Simulation summary

cod adsorbed on Ir(211), cod: 1,5-cyclooctadiene by rev-vdW-DF2 -> shortest bond from adsorbate C to surface Ir 2.17 Å, longest C-C bond length within the adsorbate 1.53 Å